Computed values

Crystal, Space group, Case, Method, Remark, Theoretical band gap [eV]
ordered Ge0.25Si0.75O2, No. 47, "+2.25% shear, axes [001] and [100]", GW (G0W0@PBE), -, 6.6
CuPt-ordered InP0.5As0.5, -, ε_biax = +2% in the (0001) plane, HSE06@PBE, doubtful: the gap is so narrow that the bands may be crossed or inverted, 0.0
F6 Na2 V1, No. 162, -, BLYP, -, 0.0
WHfS4, P-6m2, on the lattice of WVS4, LDA, -, 0.0